## Si0.5Ge0.5 biaxially strained to match the underlying Si(001) substrate, Ge atom (bonded to 2 Si at 2.42 Å and 1 Ge at 2.52 Å; 2.1 Å from the defect's centre; 0.8 Å into the Si0.5Ge0.5 from the interface) at a Ge vacancy (charge -1; spin moment 1 μB; 2.1 Å into the Si0.5Ge0.5 from the interface) in a stack
HSE06 ΔSCF results
remark: atoms' shifts narrowly missed their lab check; one small model of the interface; the mean of any spin-split line
core-level Ge 2p binding-energy shift (relative to the mean line inside the Si0.5Ge0.5 without the defect): -0.81 eV

## diamond-cubic germanium [Fd-3m], V_{Ge}-Ga_{Ge} pair, at the measured lattice, charge -1, atom: Ge with 1 Ga at 2.42 Å and 3 Ge at 2.44 to 2.47 Å, 2.4 Å from the defect
r2SCAN ΔSCF results
remark: such values missed their lab check; the ground state's spin is unsure; one k-point can split like atoms by about 0.3 eV
core-level Ge 2p binding-energy shift (relative to the perfect crystal): -0.43 eV
initial-state part of the Ge 2p shift (relative to the perfect crystal): -0.39 eV
final-state (screening) part of the Ge 2p shift (relative to the perfect crystal): -0.04 eV

## zinc-blende SiGe, point defect Au_{Si}, an ordered alloy, charge -1, atom: Ge with 3 Si at 2.35 to 2.42 Å and 1 Au at 2.46 Å, 2.5 Å from the defect
PBEsol ΔSCF on r2SCAN geometries results
remark: such values missed their lab check; the ground state's spin is unsure; one k-point can split like atoms by about 0.3 eV; less sure, as charge may have moved towards the hole
core-level Ge 2p binding-energy shift (relative to the perfect crystal): -0.51 eV